Formula, Space group, System, Functional, Formation energy [eV/atom]
BaSr2Ge4Se, I4/mcm, -, r2SCAN+rVV10, -1.05
YZr2O5Cl, P21/c, -, r2SCAN+rVV10, -3.68
Ti2FeIn2, I4/mmm, -, r2SCAN, -0.10
ordered In0.75Ga0.25N, Pmn21, -, r2SCAN, -0.22
Mg25Al2O28, C2/m, -, r2SCAN, -2.96
Ti10Hg7N6, R3m, -, r2SCAN, -1.11
Si9C9F, P-3m1, -, r2SCAN+rVV10, -0.49
Bi2Hf5Ti17O48, P1, -, HSE06, -3.05
CuV2O6, P21/c, -, HSE06, -2.03
NiRu3Al4, P4/mmm, -, r2SCAN, -0.74
MgAl4O2N4H2, P-3m1, -, r2SCAN+rVV10, -1.77
ordered Hf0.5Ti0.5F3, Fm-3m, -, r2SCAN, -3.72
LiSr7Ir16O48, Cm, -, r2SCAN, -1.34
yavapaiite-type BaTi(PO4)2, -, -, r2SCAN+rVV10, -3.02
CsRbBa3PtHfTa2O13, Cmcm, -, r2SCAN+rVV10, -2.91
Hf3Ti2Ta7Au3, Cmmm, -, PBEsol, -0.19
Cs6AlSb3, P63/mmc, -, r2SCAN+rVV10, -0.61
BaAg2SiO4, I222, -, r2SCANh, -2.04
Zr2Ge3, P42/nmc, no spin, r2SCAN, -0.72
CdAl3PbAs5, P1, -, r2SCAN+rVV10, -0.36
KGaTiO4, I-4, -, r2SCAN, -2.58
KLa4In2N3, R-3m, -, PBEsol, -0.89
Ru7IrB16, Imm2, -, r2SCAN, -0.29
TlBa22BiTh8S56, Cm, -, r2SCAN+rVV10, -1.94